DFT results

HfSnO4 (P21/c), (001) surface, 8.0 Å film by DFT (LDA) -> ionization potential 6.87 eV
SrPd5 (P6/mmm), Ba substituting for Sr, 1 in 6 by DFT-PBEsol -> density of states within about 0.4 eV of the Fermi level 0.846 states/eV per atom
trigonal SrMg<sub>2</sub>Bi<sub>2</sub> (P-3m1), (11-20) surface plane, film 7.3 angstroms in thickness by HSE06@PBE -> ionization potential 4.42 eV
orthorhombic ordered W<sub>0.75</sub>Mo<sub>0.25</sub>Se<sub>2</sub> (Pmm2) by PBE+D3(BJ) -> lattice constant a 3.281 Å, lattice constant b 12.78 Å, lattice constant c 5.683 Å